Simulation summary

Crystal, Symmetry, Case, Method, Result
TaWC2, P4/mmm, -, r²SCAN, cell volume per atom 11 Å³ per atom
novgorodovaite (CaCH2O3Cl), -, "-1.5% biaxial strain in the (001) plane, other dimensions held", GGA-PBEsol, "energy relative to the unstrained structure 3.489 meV per atom; average in-plane normal stress (+ tensile, − compressive) -2.866 GPa"
HfTaGe2, "P4/mmm, tetragonal", -, MACE-MPA-0 (machine-learned potential), Hill-averaged shear modulus GH 49.93 GPa; modulus of elasticity (Hill average) 133.0 GPa; elastic constant C11 198.2 GPa; elastic constant C12 150.0 GPa; elastic constant C13 46.43 GPa; elastic constant C33 302.9 GPa
RuNi3GeSi3, "Pm, monoclinic", -, GGA-PBE, cell volume per atom 13 Å³ per atom
fluorite-type Al2Cu, "Fm-3m, cubic", -, PET-MAD-S 1.6 (machine-learned potential), structural energy difference relative to the C2/m form -132.6 meV per atom
SrCaZrTiO6, "I-4, tetragonal", "+2% uniaxial strain along [100], other dimensions held", rigid-ion Morse (force field), energy relative to the unstrained structure 4.103 meV per atom; tension-positive uniaxial stress 5.087 GPa
AgLi7O4, "P2/m, monoclinic", -, GGA-PBEsol, hole effective mass (harmonic mean over directions) 2.381 m_0
GeSi7, "P-43m, cubic", -, GGA-PBE, cell volume per atom 21 Å³ per atom